[PBEsol ΔSCF on HSE06 geometries] SiO2/Si(110) interface, O atom (bonded to 2 Si at 1.63 to 1.67 Å with an angle of 127°; 3.3 Å from the defect's centre; 0.9 Å into the amorphous SiO2 from the interface) at a Si dangling bond (backed by three Si, a centre of the Pb family) (charge 0; spin moment 1 μB; 0.9 Å into the Si from the interface) in a stack (remark: atoms' shifts narrowly missed their lab check; one small model of the interface): O 1s initial-state shift with respect to the average binding energy in the interior of the amorphous SiO2 without the defect = 0.03 eV, ΔBE(O 1s), final-state component, w.r.t. avg. BE inside defect-free a-SiO2 = -1.08 eV
[r2SCAN ΔSCF on r2SCAN+rVV10 geometries] bare hexagonal La2O3(0001), surface O atom (bonded to 2 La, and to Hf of the adsorbate; 0.9 Å above the adsorbate-free surface's top heavy atom) beside the adsorbed product of the step HfCl4 → HfCl3* + Cl*, coverage 0.83 per nm² (remark: its lab check passed, but had no case like this; the substrate's O line converged slowly; the product may have lower forms): initial-state contribution to the substrate-referenced oxygen 1s binding-energy shift = 0.91 eV
[r2SCAN ΔSCF on r2SCAN+rVV10 geometries] (101) face of alpha-cristobalite SiO2 carrying 4.9 hydroxyls per square nanometre as single silanols, O atom (in C9H17HfN2O3; bonded to C and O) of the adsorbed product of the step O-Hf(C5H5)(NMe2)2* + O3 → O-Hf(NMe2)2(C5H5O3)* (earlier: HfCp(NMe2)3 binds at O-H and loses NMe2 as HNMe2), adsorbed at an areal density of 0.61/nm² (remark: not checked against measurements; the product may have lower forms): O 1s initial-state shift vs O bound to O in gaseous O3 = -1.07 eV
[r2SCAN ΔSCF on r2SCAN+rVV10 geometries] HfO2 (amorphous, 6.7 surface OH per nm²), surface O atom (bonded to O and 3 Hf; 4.6 Å below the adsorbate-free surface's top heavy atom; one of 2 alike) beside reacted ClF3 (split into ClF (with no bond to the surface) and 2 × F (on Hf)), adsorbed at an areal density of 0.84/nm² (remark: its lab check passed, but had no case like this; one small patch, and a learned potential made the glass; other products may be lower): initial-state contribution to the substrate-referenced oxygen 1s binding-energy shift = 2.29 eV